Computed values

- bare α-quartz SiO2(0001), closed by siloxane bridges, band of the antisymmetric C-H stretch of CH3 bonded to N (the lower in wavenumber of 2 such; 2 modes per cell) at the reacting site after the step SiMe3(NMe2) → SiMe3* + NMe2*, 1.4 nm² cell: PBEsol (remark: not checked against measurements; the product may have lower forms) infrared intensity I_⊥ (per cell, field perpendicular to the surface plane) 13 km/mol